Simulation summary

Compound  Symmetry  Functional  Distance to the next valence band [eV]
C12H11N3O3  P-1  r2SCAN+rVV10  0.25
radium magnesium tungsten oxide Ra₂MgWO₆  #225  r2SCAN  0.00
YAuSe2  Ama2  r2SCAN  0.09
C₄H₄BrKN₂O₃  #14  r2SCAN+rVV10  0.00